DFT results

Q: What does HSE give for InBiO<sub>2</sub> (space group R-3m)?
A: The density of states within about 0.4 eV of the Fermi energy is 0.112 states/eV per atom.

Task: estimate the rVV10 result for ZrV<sub>2</sub>SnSe<sub>8</sub> (space group P2/m).
Answer: density of states within about 0.4 eV of the Fermi energy 0.626 states/eV per atom, spin polarization near the Fermi level 59.10 % and maximum site-projected spin moment 1.295 μ_B

Q: What does r2SCAN+SOC give for Cd substituting for In in LaPtPdIn (space group R3m) (1 in 8)?
A: The density of states within about 0.4 eV of the Fermi energy is 0.465 states/eV per atom.

Q: What does GGA-PBEsol give for HfV<sub>6</sub>Sn<sub>6</sub> (space group P6/mmm)?
A: The density of states within about 0.4 eV of the Fermi energy is 0.657 states/eV per atom, the polycrystalline shear modulus in the Voigt-Reuss-Hill approximation is 90.37 GPa, the E<sub>VRH</sub> is 223.1 GPa, the C<sub>11</sub> is 268.2 GPa, the C<sub>12</sub> is 87.79 GPa and the C<sub>13</sub> is 65.23 GPa.

Task: estimate the r2SCAN+rVV10 result for a neutral Au vacancy (next to 4 Ag and 8 Au) in NiAu4Ag (space group P4/mmm) (24-atom cell).
Answer: density of states within about 0.4 eV of the Fermi energy 0.702 states/eV per atom

Task: estimate the HISS result for the Au<sub>Ag</sub> defect in LaYAgZn (space group F-43m) (1 in every 8 substituted).
Answer: density of states within about 0.4 eV of the Fermi energy 0.661 states/eV per atom

Task: estimate the r²SCAN result for Ru<sub>3</sub>Pt<sub>5</sub>Al<sub>8</sub> (space group Pm-3m) (remark: doubtful).
Answer: density of states within about 0.4 eV of the Fermi energy 0.413 states/eV per atom

Task: estimate the GGA-PBEsol result for the Sn<sub>V</sub> defect in CV<sub>2</sub> (space group P-3m1) (with 5.56% tin) (remark: doubtful: the average over energy may be far from the value at the Fermi level itself, and can even change the other way).
Answer: density of states within about 0.4 eV of the Fermi energy 0.592 states/eV per atom

Q: What does GGA-PBEsol give for the Zn<sub>Al</sub> defect (5-fold site) in Ti<sub>2</sub>CoCu<sub>3</sub>Al<sub>2</sub> (space group Pm) (1 in every 8 substituted)?
A: The density of states within about 0.4 eV of the Fermi energy is 0.700 states/eV per atom.

Q: What does HSE give for Y substituting for Hf in Hf2V2C3 (space group C2/m) (1 in 10)?
A: The density of states within about 0.4 eV of the Fermi energy is 0.268 states/eV per atom.

Task: estimate the HSE result for the Ga<sub>B</sub> defect in PtB (space group R-3m) (1 in every 14 substituted).
Answer: density of states within about 0.4 eV of the Fermi energy 0.175 states/eV per atom

Q: What does HSE give for the Va<sub>N</sub><sup>×</sup> defect (next to 1 Nb and 5 Zr) in Zr<sub>5</sub>NbCN<sub>5</sub> (space group P4/mmm) (cell size N<sub>atoms</sub> = 48)?
A: The density of states within about 0.4 eV of the Fermi energy is 0.253 states/eV per atom.

Task: estimate the PBEsol+SOC result for Li2UN2 (space group P-3m1) (remark: doubtful).
Answer: density of states within about 0.4 eV of the Fermi energy 0.822 states/eV per atom, maximum site-projected spin moment 1.103 μ_B and max. abs. orbital moment on a single atom 1.322 μ_B

Q: What does HISS give for the Va<sub>In</sub><sup>×</sup> defect in In<sub>2</sub>GaP<sub>2</sub>As (space group P-3m1) (cell size N<sub>atoms</sub> = 24)?
A: The density of states within about 0.4 eV of the Fermi energy is 0.350 states/eV per atom.

Q: What does r2SCAN+SOC give for the Ga<sub>Sn</sub> defect (site 2 of 2) in TaPd<sub>12</sub>Sn<sub>3</sub> (space group P4/mmm) (1 in every 6 substituted)?
A: The density of states within about 0.4 eV of the Fermi energy is 0.227 states/eV per atom.

Task: estimate the r2SCAN+D3(BJ)-ATM result for the Va<sub>Ag</sub><sup>×</sup> defect (5-fold site) in Sr<sub>2</sub>Ag<sub>3</sub>AlSn<sub>4</sub> (space group P-4m2) (cell size N<sub>atoms</sub> = 30).
Answer: density of states within about 0.4 eV of the Fermi energy 0.291 states/eV per atom